First-principles data

Compound	Symmetry	Case	Method	Remark	Result
Hf₂TiSe₆	P3̄1m	2D slab, number of layers: 2	r2SCAN+D3(BJ)	-	electron affinity 5.29 eV
manganese telluride	I4̄m2	Se incorporated on the Te sublattice, sublattice concentration 1/16	PBEsol	-	net spin moment of the cell 0.000 μB; largest spin moment on one atom 4.111 μB
MgZrPdCu	F-43m	-	HSE06	-	density of states within about 0.4 eV of the Fermi level 0.571 states/eV per atom
Y₅PtS₄	I4/mmm	(100)-oriented surface, 5.9 Å thick film	r2SCAN	-	density of states within about 0.2 eV of the Fermi level 0.637 states/eV per atom
Hf2S	P63/mmc	-	r2SCAN	-	density of states within about 0.4 eV of the Fermi level 0.423 states/eV per atom
ZrSnSe₄	P2₁/m	-	r2SCAN+D3(BJ)	-	formation energy -0.98 eV per atom
V₅WRu₄	P4/mmm	(110)-oriented surface, 4.2 Å thick film	PBEsol	-	surface energy 2.76 J/m²
Ta₂WS₆	C2/m	-	PET-MAD-S 1.6 (machine-learned potential)	doubtful: it includes the strain energy of another functional's geometry	formation energy -1.07 eV per atom
MgAgCl₃	R3̄	neutral Ag vacancy, 40-atom simulation cell, with respect to the elemental phases	TM	doubtful: it includes the strain energy of another functional's geometry	formation energy 0.78 eV
Zn2In2PNO2	Pm	-	SevenNet-l3i5 (machine-learned potential)	-	transverse speed of sound in a polycrystal 2.284 km/s; elastic Debye temperature 302.1 K
InGaAsSb	Cm	neutral In-on-Sb antisite (next to 2 Ga and 2 In), 36-atom cell	r2SCAN	-	mean outward shift of the defect site's first shell of neighbours -0.033 Å; largest shift of a host atom 0.252 Å
Sc4CNSe2	P2/m	Ti substituting for Sc (next to 2 C and 1 N), 1 in 16	PBEsol	-	density of states within about 0.4 eV of the Fermi level 0.305 states/eV per atom